DFT results

Task: estimate the r2SCAN+rVV10 result for PaDyS$_{4}$ [P2/m, #10] (remark: 4f levels left out).
Answer: formation energy with spin-orbit coupling -2.004 eV/atom

Task: estimate the r2SCAN result for U2Pd2In [P4/mbm].
Answer: formation energy with spin-orbit coupling -0.451 eV/atom and states at Fermi level with spin-orbit coupling 1.14 per eV per atom

Task: estimate the r2SCAN result for Pt4Au [Immm].
Answer: formation energy with spin-orbit coupling 0.031 eV/atom

Task: estimate the r2SCAN+rVV10 result for PaDySe$_{4}$ [C2/m, #12] (remark: 4f levels left out).
Answer: formation energy with spin-orbit coupling -1.775 eV/atom

Task: estimate the r2SCAN result for NpPmLi$_{2}$O$_{6}$ [R$\bar{3}$, #148] (remark: 4f levels left out).
Answer: formation energy with spin-orbit coupling -2.878 eV/atom

Task: estimate the r2SCAN result for Ba2LaCo2TaO8 [P4/mmm].
Answer: formation energy with spin-orbit coupling -2.732 eV/atom

Q: What does r2SCAN give for NpTbBaO$_{6}$ [P$\bar{3}$1c, #163] (remark: 4f levels left out)?
A: The formation energy with spin-orbit coupling is -3.227 eV/atom.

Task: estimate the r2SCAN result for PaHoN$_{2}$Se [I4mm, #107] (remark: 4f levels left out).
Answer: formation energy with spin-orbit coupling -2.071 eV/atom

Task: estimate the r2SCAN result for NpTbK$_{2}$O$_{6}$ [Fm$\bar{3}$m, #225] (remark: 4f levels left out).
Answer: formation energy with spin-orbit coupling -2.911 eV/atom

Q: What does r2SCAN+rVV10 give for NpTm$_{3}$Cs$_{3}$S$_{8}$ [R$\bar{3}$m, #166] (remark: 4f levels left out)?
A: The formation energy with spin-orbit coupling is -2.115 eV/atom.

Task: estimate the r2SCAN+rVV10 result for UHo$_{3}$K$_{3}$S$_{8}$ [R$\bar{3}$m, #166] (remark: 4f levels left out).
Answer: formation energy with spin-orbit coupling -2.107 eV/atom

Task: estimate the r2SCAN+rVV10 result for USm$_{2}$Rb$_{2}$S$_{6}$ [C2/m, #12] (remark: 4f levels left out).
Answer: formation energy with spin-orbit coupling -2.045 eV/atom

Q: What does r2SCAN give for PuTb$_{2}$Ca$_{3}$N$_{6}$ [C2/m, #12] (remark: 4f levels left out)?
A: The formation energy with spin-orbit coupling is -1.524 eV/atom.